We ran r2SCAN with HSE06 band edges on a tantalum interstitial in Ta₂O₅ in #8 (remark: further charges may be stable) and found that its (5+/3+) defect level above the top of the valence band is 3.64 eV, its (5+/3+) defect level below the bottom of the conduction band is 0.99 eV, its (3+/+) defect level above the top of the valence band is 4.09 eV and its (3+/+) defect level below the bottom of the conduction band is 0.54 eV.
We ran r²SCAN on a neutral magnesium vacancy in Mg₂Ir₃Sb in #164 (magnesium-rich environment) and found that its ΔEf is 1.87 eV.
When a neutral vanadium vacancy in VNiSi in #62 (vanadium-rich environment) is calculated with r²SCAN, the ΔEf is 2.32 eV.
When a neutral rhenium vacancy in HfReSi in #189 (rhenium-rich environment) is calculated with r²SCAN, the ΔEf is 2.59 eV.
When the (101) surface of As₂SeS₂ in #14 (top layer AsSeS, then As₂S₂) is calculated with r2SCAN+rVV10, the outward displacement of the outermost Se atoms relative to the slab centre is -0.25 angstrom, the outward displacement of the outermost As atoms relative to the slab centre is 0.31 angstrom and the outward displacement of the outermost S atoms relative to the slab centre is 1.12 angstrom.
We ran r2SCAN+rVV10 with HSE06 band edges on S vacancy in ZrTiS4 in C2/m (site 4i at 0.12 0 0.77, in the growth that favours it most) (remark: further charges may be stable) and found that its ΔEf(q = +2) with the Fermi energy at the VBM is -0.47 eV and its ΔEf(q = +1) with the Fermi energy at the VBM is 0.45 eV.
We ran HSE06 on a vacancy of O next to a vacancy of Ti in anatase TiO2 in I41/amd (remark: the host may rearrange around v_O–v_Ti(+1); the host may rearrange around v_Ti(-1)) and found that its Eb (energy cost of separating the pair) for (V_O-V_Ti)⁺ formed from V_O²⁺ + V_Ti⁻ is 1.22 eV.
When interstitial H in PbB4O7 in Pmn21 is calculated with DD-RSH-CAM, the (+/-) defect level above the top of the valence band is 5.00 eV and the (+/-) defect level below the bottom of the conduction band is 1.87 eV.